Simulation summary

| Crystal | System | Method | Result |
|---|---|---|---|
| [Ge(C2O4)(OH)3(H2O)]− in water | distorted octahedral, singlet, ligand bound by 2 carboxyl O; ligand, in any protonation state: oxalate | ωB97M-V/SMD//B3LYP-D4 with no outer waters | Ge IAO atomic charge 1.70 e; intrinsic atomic orbital charge on the oxalate ligand -1.33 e; net charge on the water ligand from IAO population analysis 0.15 e; mean q_IAO per OH ligand -0.51 e; charge of the most positive hydrogen atom in the intrinsic atomic orbital basis 0.429 e |
| [Ge(C4H4O6)(OH)2(H2O)] in aqueous solution | trigonal bipyramidal, singlet, ligand bound by 1 alcohol O and 1 carboxyl O, protonated at alcohol O and carboxyl O; ligand, in any protonation state: L-tartrate | ωB97M-V/SMD//B3LYP-D4 with no outer waters | Ge IAO atomic charge 1.75 e; intrinsic atomic orbital charge on the L-tartrate ligand -1.11 e; net charge on the water ligand from IAO population analysis 0.24 e; mean q_IAO per OH ligand -0.44 e; charge of the most positive hydrogen atom in the intrinsic atomic orbital basis 0.455 e |
| [GeF4(H2O)2] in aqueous solution | singlet octahedral complex | ωB97M-V/SMD//B3LYP-D4 with no outer waters | Ge IAO atomic charge 1.90 e; average IAO charge per F ligand -0.60 e; mean IAO partial charge on the H₂O ligands 0.26 e; charge of the most positive hydrogen atom in the intrinsic atomic orbital basis 0.457 e |
| [GeF2(OH)3]− in water | trigonal-bipyramidal geometry, singlet state | ωB97M-V/SMD//B3LYP-D4 with no outer waters | Ge IAO atomic charge 1.80 e; average IAO charge per F ligand -0.66 e; mean q_IAO per OH ligand -0.49 e; charge of the most positive hydrogen atom in the intrinsic atomic orbital basis 0.404 e |
| aqueous [Ge(C2H3O2)(OH)4]⁻ | trigonal bipyramidal, singlet, ligand bound by 1 carboxyl O; ligand, in any protonation state: acetate | ωB97M-V/SMD//B3LYP-D4 with no outer waters | Ge IAO atomic charge 1.71 e; intrinsic atomic orbital charge on the acetate ligand -0.65 e; mean q_IAO per OH ligand -0.52 e; charge of the most positive hydrogen atom in the intrinsic atomic orbital basis 0.402 e |
| [GeF4(OH)(H2O)]− in water | singlet octahedral complex | ωB97M-V/SMD//B3LYP-D4 with no outer waters | Ge IAO atomic charge 1.85 e; average IAO charge per F ligand -0.63 e; q_IAO(OH ligand) -0.52 e; net charge on the water ligand from IAO population analysis 0.21 e; charge of the most positive hydrogen atom in the intrinsic atomic orbital basis 0.442 e |
| [Ge(C6H4O7)(OH)2(H2O)]²⁻ in aqueous solution | octahedral, singlet, ligand bound by 1 alcohol O and 2 carboxyl O; ligand, in any protonation state: citrate | ωB97M-V/SMD//B3LYP-D4 with no outer waters | Ge IAO atomic charge 1.68 e; intrinsic atomic orbital charge on the citrate ligand -2.79 e; mean q_IAO per OH ligand -0.51 e; net charge on the water ligand from IAO population analysis 0.12 e; charge of the most positive hydrogen atom in the intrinsic atomic orbital basis 0.427 e |
| [Ge(H3SiO4)(OH)4]− in water | trigonal bipyramidal, singlet, ligand bound by 1 O, protonated at O ×3; ligand, in any protonation state: silicate | ωB97M-V/SMD//B3LYP-D4 with no outer waters | Ge IAO atomic charge 1.71 e; intrinsic atomic orbital (IAO) charge of the H3SiO4 ligand -0.71 e; mean q_IAO per OH ligand -0.50 e; charge of the most positive hydrogen atom in the intrinsic atomic orbital basis 0.421 e |